Calculated properties

## GeSb12O20 in I23
an independent-particle absorption spectrum (r2SCAN, shifted to HSE06's gap) results
calculated energy of the absorption threshold above the fundamental gap: 0.51 eV
birefringence at 589 nm: 0.000
refractive index at a wavelength of 589 nm: 2.42

## Hf2Mn3Co in P4332
r2SCAN meta-GGA results
mean atomic volume: 15.5 Å^3/atom

## CdMn3SeS3 in P3m1
r2SCAN meta-GGA results
calculated bandgap: 1.61 eV

## CaSb2Te4 in R-3m
HSE06 hybrid DFT results
calculated bandgap: 0.87 eV